Calculated properties

| Compound | Symmetry | Case | Method | Remark | Result | experiment |
|---|---|---|---|---|---|---|
| sodium hydroxide (NaOH) | P2<sub>1</sub>/c | - | r2SCAN+rVV10 | - | shear modulus G 21 GPa; modulus of elasticity 54 GPa | - |
| AgCdBeAlS<sub>4</sub> | Pc | - | HSE06 | - | theoretical VBM–CBM gap 3.39 eV | - |
| molybdenum(VI) oxide (MoO<sub>3</sub>) | Cmcm | - | HSE06 | - | ΔE<sub>f</sub> -1.88 eV atom⁻¹ | MoO3 (orthorhombic MoO3 type, Pnma): formation enthalpy -180.3 kcal/mol (298 K) |
| GeSi<sub>4</sub>C<sub>5</sub> | I-4 | - | the study of doping limits (r2SCAN, against HSE06's band edges) | - | VBM-referenced Fermi energy at the hole-doping limit -0.46 eV; depth of the n-type pinning level below the bottom of the conduction band -1.73 eV; higher of the two doping limits, each measured into the gap from its band edge -0.46 eV | - |
| TaNi<sub>5</sub>Be<sub>2</sub> | Cmmm | - | r2SCAN | - | bulk modulus K 206 GPa | - |
| Zr<sub>6</sub>GeN<sub>2</sub>Te | Pmmn | face: (0 0 1) | r2SCAN | - | {001} Wulff area fraction 30 % | - |
| La<sub>3</sub>SnN | Cmcm | - | r2SCAN | - | mass density 6.66 g/cm³; signed distance to the hull of all other phases (positive above) 112 meV per atom; cohesion energy 5.00 eV atom⁻¹; density of states at the Fermi energy 0.75 per eV per atom | - |
| ZnInGeN<sub>3</sub> | P2<sub>1</sub> | - | r2SCAN | - | atomic volume 12.7 Å³ per atom | - |
| Nb<sub>2</sub>Si<sub>2</sub>AsP | Pmma | (001) slab, slab: large | the study of adsorption in BEEF-vdW (on RPBE's structures) | - | σ<sub>BEEF</sub>-vdW(ΔE<sub>ads</sub>(H)) 0.06 eV | - |
| NiPt<sub>2</sub>Si<sub>3</sub> | Pnma | neutral V<sub>Ni</sub> center | r2SCAN | - | total magnetic moment change ΔM upon vacancy formation 0.00 μ_B | - |
| Ge<sub>5</sub>Te<sub>2</sub>S<sub>8</sub> | I-4 | - | r2SCAN | - | theoretical VBM–CBM gap 1.96 eV | - |
| Li<sub>3</sub>Au<sub>5</sub> | Cmmm | - | r2SCAN | - | ΔE<sub>f</sub> -0.46 eV atom⁻¹ | - |
| half-Heusler ZrPtPb | - | - | r2SCAN+rVV10 | - | atomic volume 22.3 Å³ per atom | - |
| Cu<sub>3</sub>HfTa<sub>3</sub>O<sub>12</sub> | R3 | - | r2SCAN | the magnetic order is undecided | largest site-resolved magnetic moment 0.62 μ_B; magnetisation μ<sub>0M</sub> 0.11 T; energetic preference for ferromagnetism over the lowest-lying alternative ordering 0.0 meV per magnetic atom | - |
| TiCuSi | Pnma | (210) slab, slab: large | the study of adsorption in BEEF-vdW (on RPBE's structures) | - | σ<sub>BEEF</sub>-vdW(ΔE<sub>ads</sub>(H)) 0.06 eV | - |
| KSiON | Cmce | - | r2SCAN | - | atomic volume 14.9 Å³ per atom | - |
| In<sub>3</sub>GaN<sub>4</sub> | I-42m | - | r2SCAN+rVV10 | - | mass density 6.81 g/cm³; signed distance to the hull of all other phases (positive above) 32 meV per atom; cohesion energy 4.01 eV atom⁻¹ | - |
| Ni7Si | P4332 | - | r2SCAN | - | ΔE<sub>f</sub> -0.17 eV atom⁻¹ | - |
| ZnV2O6 | C2/c | (110) surface, another cut | r2SCAN+U+rVV10 | - | surface energy per unit area 0.50 J/m² | - |
| PbMgCl<sub>6</sub> | P-31c | - | r2SCAN | - | magnetization M 0.00 μ_B/atom | - |
| ZrAl<sub>2</sub>Si | Pmma | - | r2SCAN | - | atomic volume 17.1 Å³ per atom | - |
| KCa<sub>7</sub>GaSn<sub>6</sub>Te<sub>7</sub>O<sub>42</sub> | P3 | - | r2SCAN+rVV10 | - | mass density 5.16 g/cm³; signed distance to the hull of all other phases (positive above) 43 meV per atom; cohesion energy 4.76 eV atom⁻¹ | - |
| PtBi2 | I4/mmm | (101) surface | r2SCAN+rVV10 | - | surface energy per unit area 0.46 J/m² | - |
| Ag4CdO5 | I4/m | - | r2SCAN | - | ΔE<sub>f</sub> -0.27 eV atom⁻¹ | - |